Calculated properties

We ran r2SCAN ΔSCF on r2SCAN+rVV10 geometries on a C atom (in C5H13O2Si; bonded to 3 H and O; one of 2 alike) of the adsorbed product of the step O-H* + Si(nPr)(OMe)3 → O-Si(nPr)(OMe)2* + MeOH on amorphous SiO2 surface with OH at an areal density of 4.1 nm⁻² (adsorbate coverage of 0.69 per nm²) (remark: not checked against measurements; one small patch, and a learned potential made the glass; the surface is metastable, as it has a lower form; the product may have lower forms) and found that its core-level C 1s binding-energy shift (relative to C bonded to 3 H and O in gaseous Si(nPr)(OMe)3, a mean over 3 such atoms) is 0.36 eV, its initial-state part of the C 1s shift (relative to C bonded to 3 H and O in gaseous Si(nPr)(OMe)3, a mean over 3 such atoms) is 0.95 eV and its final-state (screening) part of the C 1s shift (relative to C bonded to 3 H and O in gaseous Si(nPr)(OMe)3, a mean over 3 such atoms) is -0.59 eV. We ran PBEsol ΔSCF on r2SCAN+rVV10 geometries on a C atom (bonded to O and 2 C, and to N of the surface) of intact adsorbed acetone on NH2-, OH- and NH-terminated amorphous Si2N2O (1.7, 3.4 and 3.4 per nm², respectively) (adsorbate coverage of 0.85 per nm²) (remark: not checked against measurements; one small patch, and a learned potential made the glass; the surface is metastable, as it has a lower form) and found that its core-level C 1s binding-energy shift (relative to C bonded to O and 2 C in gaseous acetone) is -1.00 eV. We ran r2SCAN ΔSCF on r2SCAN+rVV10 geometries on a C atom (in C12H10Co2O6; bonded to 3 C and Co) of reacted dicobalt hexacarbonyl tert-butylacetylene (rearranged) on clean monoclinic ZrO2(-111) slab (adsorbate coverage of 0.75 per nm²) (remark: not checked against measurements; other products may be lower) and found that its core-level C 1s binding-energy shift (relative to C bonded to 2 C and 2 Co in gaseous CCTBA) is -0.09 eV, its initial-state part of the C 1s shift (relative to C bonded to 2 C and 2 Co in gaseous CCTBA) is 0.54 eV and its final-state (screening) part of the C 1s shift (relative to C bonded to 2 C and 2 Co in gaseous CCTBA) is -0.63 eV. We ran r2SCAN ΔSCF on r2SCAN+rVV10 geometries on a C atom (bonded to 3 F and C; one of 2 alike) of intact adsorbed hexafluoroacetylacetone (enol) on bare, unpassivated NiSi(010) (space group No. 62, Pnma setting, b shortest) (adsorbate coverage of 0.89 per nm²) (remark: not checked against measurements; the thin slab distorts; the surface is metastable, as it has a lower form) and found that its core-level C 1s binding-energy shift (relative to C bonded to 3 F and C in gaseous Hhfac, a mean over 2 such atoms, after adding the adsorbate-free surface's work function) is -2.34 eV, its initial-state part of the C 1s shift (relative to C bonded to 3 F and C in gaseous Hhfac, a mean over 2 such atoms, after adding the adsorbate-free surface's work function) is -0.22 eV and its final-state (screening) part of the C 1s shift (relative to C bonded to 3 F and C in gaseous Hhfac, a mean over 2 such atoms, after adding the adsorbate-free surface's work function) is -2.12 eV. We ran PBEsol ΔSCF on r2SCAN+rVV10 geometries on a C atom (bonded to O and 2 C, and to Ni of the surface; one of 2 alike) of intact adsorbed hexafluoroacetylacetone (enol) on bare NiAl(110) (coverage 1.08 per nm²) (remark: not checked against measurements) and found that its core-level C 1s binding-energy shift (relative to C bonded to O and 2 C in gaseous Hhfac, a mean over 2 such atoms, after adding the adsorbate-free surface's work function) is -3.50 eV. When a C atom (in a molecule with no bond to the surface; bonded to 2 H and 2 C; one of 2 alike) of intact adsorbed BuPO3H2 on hydroxylated α-Al2O3(0001) slab carrying 15.3 bridging OH groups per square nanometer of surface (adsorbate coverage of 0.73 per nm²) is calculated with r2SCAN ΔSCF on r2SCAN+rVV10 geometries (remark: not checked against measurements), the core-level C 1s binding-energy shift (relative to C bonded to 2 H and 2 C in gaseous BuPO3H2, a mean over 2 such atoms) is -0.96 eV, the initial-state part of the C 1s shift (relative to C bonded to 2 H and 2 C in gaseous BuPO3H2, a mean over 2 such atoms) is -0.49 eV and the final-state (screening) part of the C 1s shift (relative to C bonded to 2 H and 2 C in gaseous BuPO3H2, a mean over 2 such atoms) is -0.47 eV. When a C atom (bonded to 3 C and Ru; one of 3 alike) of intact adsorbed (2,4-dimethylpentadienyl)(ethylcyclopentadienyl)ruthenium on Ru(0001) with a quarter monolayer of atomic oxygen adsorbed at hcp hollows in a (2×2) arrangement (adsorbate coverage of 0.99 per nm²) is calculated with r2SCAN ΔSCF on r2SCAN+rVV10 geometries (remark: not checked against measurements), the core-level C 1s binding-energy shift (relative to C bonded to 3 C and Ru in gaseous Ru(EtCp)(dmpd), a mean over 3 such atoms, after adding the adsorbate-free surface's work function) is 0.36 eV, the initial-state part of the C 1s shift (relative to C bonded to 3 C and Ru in gaseous Ru(EtCp)(dmpd), a mean over 3 such atoms, after adding the adsorbate-free surface's work function) is 1.99 eV and the final-state (screening) part of the C 1s shift (relative to C bonded to 3 C and Ru in gaseous Ru(EtCp)(dmpd), a mean over 3 such atoms, after adding the adsorbate-free surface's work function) is -1.63 eV. We ran PBEsol ΔSCF on r2SCAN+rVV10 geometries on a C atom (in C4H10Al; bonded to 3 H and C; one of 2 alike) of reacted AlEt3 (split into C4H10AlF (with F from the slab, on F) and C2H5 (on Si)) on β-Si3N4(0001) with 6.0 F and 6.0 NH per nm² (adsorbate coverage of 0.67 per nm²) (remark: not checked against measurements; other products may be lower) and found that its ΔBE(C 1s) vs. C bonded to 3 H and C in AlEt3(g) is -0.53 eV. We ran HSE06 ΔSCF on r2SCAN+rVV10 geometries on a C atom (bonded to 3 H and C; C-C 1.48 Å) of intact adsorbed acetylacetone (enol) on HfO2(-111) (monoclinic, hydroxylated, 2.3 terminal OH + 2.3 bridging OH + 2.3 H2O per nm²) (adsorbate coverage of 0.76 per nm²) (remark: not checked against measurements; at best metastable, as a reacted form is lower) and found that its C 1s BE shift from Hacac vapor (reference atom: C bonded to 3 H and C, heavy-neighbor distance 1.49 Å) is 0.29 eV. We ran r2SCAN ΔSCF on r2SCAN+rVV10 geometries on a C atom (bonded to H and 2 C, and to 2 Ta of the surface; one of 5 alike) of intact adsorbed aniline on clean (110) surface of tantalum (adsorbate coverage of 0.81 per nm²) (remark: not checked against measurements) and found that its core-level C 1s binding-energy shift (relative to C bonded to H and 2 C in gaseous aniline, a mean over 5 such atoms, after adding the adsorbate-free surface's work function) is 0.15 eV, its initial-state part of the C 1s shift (relative to C bonded to H and 2 C in gaseous aniline, a mean over 5 such atoms, after adding the adsorbate-free surface's work function) is 2.96 eV and its final-state (screening) part of the C 1s shift (relative to C bonded to H and 2 C in gaseous aniline, a mean over 5 such atoms, after adding the adsorbate-free surface's work function) is -2.81 eV. When a C atom (in C11H24N3Zr; bonded to H, 2 C and Zr; one of 5 alike) of reacted ZrCp(NMe2)3 (turned into C11H24N3Zr (with H from the slab, on Ga and O)) on amorphous InGaZnO4 with 6.9 OH per nm² (coverage 0.86 per nm²) is calculated with r2SCAN ΔSCF on r2SCAN+rVV10 geometries (remark: not checked against measurements; one small patch, and a learned potential made the glass; the surface is metastable, as it has a lower form; other products may be lower), the core-level C 1s binding-energy shift relative to C bonded to H, 2 C and Zr in gaseous ZrCp(NMe2)3 is -0.03 eV. When a C atom (bonded to 3 H and N; one of 2 alike) of intact adsorbed SiMe3(NMe2) on clean (111) facet of bixbyite-structured In2O3 (adsorbate coverage of 0.56 per nm²) is calculated with PBEsol ΔSCF on r2SCAN+rVV10 geometries (remark: not checked against measurements), the C 1s core-level shift relative to C bonded to 3 H and one N in gas-phase SiMe3(NMe2) is 0.17 eV. We ran PBEsol ΔSCF on r2SCAN+rVV10 geometries on a C atom (in C3H7O; bonded to 3 H and C; C-C 1.52 Å) of reacted iPrOH (split into C3H7O (on Al) and H (on N)) on clean AlN(10-10) surface (adsorbate coverage of 1.08 per nm²) (remark: not checked against measurements; other products may be lower) and found that its C 1s CLS referenced to C bonded to 3 H and C in the free iPrOH molecule, mean of 2 such atoms is -1.15 eV. When a C atom (in C5HF6O2, which has no bond to the surface; bonded to O and 2 C; one of 2 alike) of reacted hexafluoroacetylacetone (enol) (split into C5HF6O2 (with no bond to the surface) and H (on N)) on GaN(0001), with NH2 on three in four of the top Ga atoms and NH3 on the rest (coverage 0.95 per nm²) is calculated with HSE06 ΔSCF on r2SCAN+rVV10 geometries (remark: not checked against measurements; the slab has an unscreened polarization field; other products may be lower), the core-level C 1s binding-energy shift (relative to C bonded to O and 2 C in gaseous Hhfac, a mean over 2 such atoms) is -3.33 eV. We ran CCSD(T) with a fixed core hole on r2SCAN+rVV10 geometries on a C atom (bonded to 3 F and C; one of 2 alike) of gaseous hexafluoroethane (C2F6) (one molecule in free space) and found that its C 1s BE shift from C with 4 bonded H neighbors in CH4 vapor is 8.99 eV. When a C atom (bonded to 1 N at 1.53 Å and 3 Si at 1.95 to 1.98 Å; bonded to the added N; 1.4 Å into the 4H-SiC from the interface at the Si face (0001) of 4H-SiC) at a Si dangling bond (backed by three C) with N in place of the Si (charge +1; spin moment 1 μB; 1.2 Å into the 4H-SiC from the interface at the Si face (0001) of 4H-SiC) in a stack of SiO2/4H-SiC (polar faces) is calculated with HSE06 ΔSCF (remark: atoms' shifts narrowly missed their lab check; one small model of the interface; the mean of any spin-split line), the C 1s BE shift (reference: mean peak position inside defect-free 4H-SiC) is 2.21 eV.